Calculated properties

Compound	Symmetry	System	Theory	Electron-phonon coupling strength	experimental value
TiNb2C3	Immm, No. 71	spin-orbit: if heavy	linear response in r²SCAN	0.65	-
Sc2NbC3	Immm, No. 71	spin-orbit: if heavy	linear response in r²SCAN	0.41	-
Th4CSe3	R-3m, No. 166	-	linear response in PBEsol	0.40	-
CsCl-type PdBe	-	spin-orbit: if heavy	linear response in r²SCAN	0.46	-
lithium aluminide (LiAl)	Pmma, No. 51	spin-orbit: if heavy	linear response in r²SCAN	0.26	-
LuW2C3	P63/mmc, No. 194	-	linear response in r²SCAN	0.62	-
TmTa5B12	Pmmm	-	linear response in PBEsol	0.59	-
Tm2ReAl3	P63/mmc, No. 194	-	linear response in r²SCAN	0.32	-
ZrNb2	P4/nmm, No. 129	-	linear response in r²SCAN	1.80	-
Mo3Tc2Si3	I4/m, No. 87	-	linear response in PBEsol	1.12	-
PrZn2	Imma	-	linear response in r²SCAN	0.84	-
Nb6PbTe	P4/nmm, No. 129	-	linear response in r²SCAN	0.69	-
scandium digermanide (ScGe2)	Cmcm, No. 63	spin-orbit: if heavy	linear response in r²SCAN	0.50	-
CoAl4Si	I4/mcm, No. 140	spin-orbit: if heavy	linear response in r²SCAN	0.52	-
Nb4C3O2	Cm, No. 8	-	linear response in r²SCAN	0.65	-
Sc4GeS3	I4/mmm, No. 139	-	linear response in r²SCAN	0.33	-
Sc3O2S2	R-3m, No. 166	-	linear response in PBEsol	0.95	-
Y4Se3S	I4/mmm, No. 139	spin-orbit: if heavy	linear response in r²SCAN	1.05	-
CrB-type vanadium monoboride	-	spin-orbit: if heavy	linear response in r²SCAN	0.20	-
CuRuSe4	P21/c, No. 14	spin-orbit: if heavy	linear response in r²SCAN	0.26	-
ZrNb5C5	C2/m, No. 12	-	linear response in r²SCAN	0.48	-
Nb2B2C	P-3m1, No. 164	-	linear response in r²SCAN	0.64	-
hexagonal close-packed titanium	-	-	linear response in r²SCAN	0.56	electron–phonon coupling constant 0.38 (hcp)
NdPt2B2C	I4/mmm, No. 139	-	linear response in r²SCAN	0.99	-